First-principles data

Task: estimate the HSE06+D3 result for monoclinic TiHfS3Se (Pm, #6).
Answer: minimum first-shell distance around S 2.436 Å and longest center-to-vertex distance in the S coordination polyhedron 2.518 Å